First-principles data

TaSe2 (space group Pa-3)
functional: LDA
formation energy: -0.37 eV per atom

Ti₅SnAs₆ (space group #12)
functional: PBE
formation energy: -0.64 eV per atom

Ga₆N₅P (space group #156)
functional: PBE+D3
remark: doubtful: it includes the strain energy of another functional's geometry
formation energy: -0.39 eV per atom

FeSi-type ruthenium monosilicide
functional: TPSS
remark: doubtful: it includes the strain energy of another functional's geometry
formation energy: -0.68 eV per atom
lab value: RuSi (phase not stated): formation enthalpy -67 kJ/mol (298 K)

Hf₃ZrCN₃ (space group #25)
functional: PBEsol
formation energy: -1.77 eV per atom

ordered Ga₀.₅Al₀.₅BAs₂ (space group #25)
functional: rVV10
formation energy: 0.37 eV per atom

Al₃B₃N₄P₂ (space group #38)
functional: PET-OMAD-S (machine-learned potential)
remark: doubtful: it includes the strain energy of another functional's geometry
formation energy: -0.27 eV per atom

CsAuC₂N₂ (space group #148)
functional: r²SCAN
remark: doubtful
formation energy: -0.18 eV per atom

WPtS₄ (space group #10)
functional: PBE+D3(BJ)
formation energy: -0.41 eV per atom

SbAl₅P₃As₃ (space group #8)
functional: PET-MAD-S 1.6 (machine-learned potential)
formation energy: -0.45 eV per atom

Sn₃Sb₄ (space group #176)
functional: r²SCAN
formation energy: 0.22 eV per atom

C15 LaMg2 (space group Fd-3m)
functional: r²SCAN
formation energy: -0.16 eV per atom

NaIO₂H₂ (space group #63)
functional: LDA
remark: doubtful: it includes the strain energy of another functional's geometry
formation energy: -0.43 eV per atom

InGa₃Al₃N₇ (space group #8)
functional: PET-OMAD-S (machine-learned potential)
formation energy: -0.87 eV per atom

ordered Ge₀.₅Si₀.₅O₂ (space group #12)
functional: revTPSS
remark: doubtful: it includes the strain energy of another functional's geometry
formation energy: -2.22 eV per atom

K₂SiBrI₅ (space group #107)
functional: r²SCAN
formation energy: -1.08 eV per atom